Computed values

amorphous indium zinc oxide with an atomic In:Zn ratio of 1:3, Zn atom (bonded to 3 O and 1 H; to 4 O without the defect; 1.68 Å from the defect) at an O vacancy holding one H (charge -1; as H on metal; the missing O was bonded to 4 Zn; nearest metals Zn at 1.3 Å, Zn at 1.7 Å, Zn at 1.7 Å, Zn at 2.8 Å and In at 3.3 Å) | HSE06 on r²SCAN geometries (remark: such values missed their lab check; a learned potential made the glass; it may ionize in a larger cell; metals trap two of the electrons, and in HSE06 such forms are almost never as stable as charge +1; includes a lasting rearrangement of the glass) | nuclear quadrupole coupling constant C_Q of ⁶⁷Zn 10.1 MHz
amorphous In-Ga-Zn-O (In:Ga:Zn = 2:1:2), Zn atom (neighbours O at 1.93, 1.95 and 1.98 Å; H at 1.64 Å; nearest metal In at 2.82 Å; 1.64 Å from the defect) at interstitial H (charge -1; as H on metal; nearest metals Zn at 1.6 Å, In at 2.0 Å, Zn at 2.8 Å, Zn at 3.5 Å and Zn at 3.6 Å) | HSE06 on r²SCAN geometries (remark: such values missed their lab check; a learned potential made the glass; usually not the lowest form at this charge) | nuclear quadrupole coupling constant C_Q of ⁶⁷Zn -19.0 MHz | quadrupole asymmetry parameter η 0.80
InGaZnO₄ quenched into the amorphous state at 3 K ps⁻¹, Zn atom (bonded to 4 O; 3.06 Å from the defect) at an O vacancy holding one H (charge -1; as H on metal; the missing O was bonded to 1 Ga and 3 Zn; nearest metals Zn at 2.0 Å, Ga at 2.0 Å, In at 2.1 Å, Zn at 2.8 Å and Ga at 2.9 Å) | LAK on r²SCAN geometries (remark: such values missed their lab check; a learned potential made the glass; metals trap two of the electrons, and in HSE06 such forms are almost never as stable as charge +1) | nuclear quadrupole coupling constant C_Q of ⁶⁷Zn 17.3 MHz
amorphous In-Ga-Zn oxide (In:Ga:Zn = 1:1:4), Zn atom (neighbours O at 1.93, 1.95 and 2.00 Å; H at 1.76 Å; nearest metal Zn at 3.08 Å; 1.76 Å from the defect) at an O vacancy holding one H (charge +1; as H on metal; the missing O was bonded to 1 In and 3 Zn; nearest metals Zn at 1.9 Å, Zn at 1.9 Å, Zn at 1.9 Å, In at 2.4 Å and Zn at 3.4 Å) | HSE06 on r²SCAN geometries (remark: such values missed their lab check; a learned potential made the glass) | nuclear quadrupole coupling constant C_Q of ⁶⁷Zn 19.7 MHz | quadrupole asymmetry parameter η 0.66
amorphous In-Ga-Zn oxide (In:Ga:Zn = 1:3:6), Zn atom (bonded to 4 O; 3.05 Å from the defect) at an O vacancy (charge +2; the missing O was bonded to 1 In and 2 Zn; nearest metals In at 2.3 Å, Zn at 2.6 Å, Zn at 2.9 Å, Zn at 2.9 Å and Zn at 3.1 Å) | LAK on r²SCAN geometries (remark: such values missed their lab check; a learned potential made the glass) | nuclear quadrupole coupling constant C_Q of ⁶⁷Zn 21.5 MHz
amorphous In-Ga-Zn-O (In:Ga:Zn = 1:1:2), Zn atom (bonded to 4 O; 3.06 Å from the defect) at interstitial H (charge +1; as a hydroxyl; nearest metals Zn at 2.5 Å, Zn at 2.6 Å, In at 2.7 Å, In at 2.8 Å and Ga at 2.9 Å) | DFT-r2SCAN (remark: such values missed their lab check; a learned potential made the glass; includes a lasting rearrangement of the glass) | nuclear quadrupole coupling constant C_Q of ⁶⁷Zn 20.8 MHz | quadrupole asymmetry parameter η 0.40
amorphous In-Ga-Zn-O (In:Ga:Zn = 3:1:2), Zn atom (bonded to 4 O; 2.73 Å from the defect) at interstitial H (charge +1; as a hydroxyl; nearest metals Ga at 2.4 Å, In at 2.6 Å, In at 2.6 Å, Zn at 2.7 Å and In at 2.8 Å) | HSE06 on r²SCAN geometries (remark: such values missed their lab check; a learned potential made the glass) | nuclear quadrupole coupling constant C_Q of ⁶⁷Zn 21.4 MHz
amorphous In-Ga-Zn-O (In:Ga:Zn = 1:3:2), Zn atom (bonded to 4 O; 3.43 Å from the defect) at interstitial H (charge -1; as H on metal; nearest metals Zn at 1.8 Å, In at 1.8 Å, Ga at 2.6 Å, Zn at 2.9 Å and Zn at 3.0 Å) | HSE06 on r²SCAN geometries (remark: such values missed their lab check; a learned potential made the glass; usually not the lowest form at this charge) | nuclear quadrupole coupling constant C_Q of ⁶⁷Zn 26.3 MHz
amorphous In-Zn oxide (In:Zn = 1:1), Zn atom (neighbours O at 1.82, 1.85 and 1.91 Å; nearest metal Zn at 2.94 Å; 3.29 Å from the defect) at an O vacancy (charge +2; the missing O was bonded to 3 In and 1 Zn; nearest metals Zn at 2.1 Å, In at 2.4 Å, In at 2.6 Å, In at 2.7 Å and Zn at 2.8 Å) | LAK on r²SCAN geometries (remark: such values missed their lab check; a learned potential made the glass) | nuclear quadrupole coupling constant C_Q of ⁶⁷Zn 55.6 MHz | quadrupole asymmetry parameter η 0.46
amorphous Ga-Zn oxide (Ga:Zn = 1:1), Zn atom (bonded to 4 O; 3.65 Å from the defect) (the higher in coupling of 2 such) at an O vacancy holding two H (charge +2; as one H on metal and a hydroxyl; the missing O was bonded to 2 Ga and 2 Zn; nearest metals Ga at 1.8 Å, Zn at 2.6 Å, Zn at 2.9 Å, Ga at 3.0 Å and Zn at 3.1 Å) | DFT-r2SCAN (remark: such values missed their lab check; a learned potential made the glass) | nuclear quadrupole coupling constant C_Q of ⁶⁷Zn -10.6 MHz | quadrupole asymmetry parameter η 0.41
amorphous Ga-Zn oxide (Ga:Zn = 1:5), Zn atom (with a share of the trapped electrons; neighbours O at 1.97, 1.97 and 2.17 Å; nearest metal Zn at 2.53 Å; 2.25 Å from the defect) at an O vacancy (charge 0; the missing O was bonded to 4 Zn; nearest metals Zn at 1.5 Å, Zn at 1.6 Å, Zn at 2.3 Å, Zn at 2.4 Å and Zn at 3.6 Å) | HSE06 on r²SCAN geometries (remark: such values missed their lab check; a learned potential made the glass) | nuclear quadrupole coupling constant C_Q of ⁶⁷Zn 17.6 MHz | quadrupole asymmetry parameter η 0.78
amorphous In-Ga-Zn oxide (In:Ga:Zn = 2:1:1), Zn atom (bonded to 4 O at 1.92 to 2.00 Å), defect-free, quenched sample 1 | DFT-r2SCAN (remark: such values missed their lab check; a learned potential made the glass) | nuclear quadrupole coupling constant C_Q of ⁶⁷Zn -13.6 MHz | quadrupole asymmetry parameter η 0.82